formula; system; functional; remark; E_seg at the most stable site vs. the same site type in bulk Al3Sc (negative if bound) [eV]
Ta substituting for Sc at the Σ3 (112)[1-10] symmetric tilt grain boundary in L12 Al3Sc; 0.61 solute atoms per nm²; RPBE; not checked against measurements; -0.65